First-principles data

Crystal  Space group  System  Method  Remark  Result
NaLi3O4  P1  P1 order  DFT-PBEsol  doubtful: the cells may differ in a second way, such as a distortion that only some of them made, so their differences needn't come from the stated change  cell volume per atom 10.0 Å^3/atom
Al3Ga4Sb4As3  Imm2  -  PET-OMat-S (machine-learned potential)  -  bulk modulus B 51 GPa
Li2SiSe3  Cc  -  DFT-r2SCAN  -  calculated minimum direct band gap 3.080 eV
PdSi  C2/m  -  DFT-PBEsol  -  Debye temperature from elastic wave velocities 344.0 K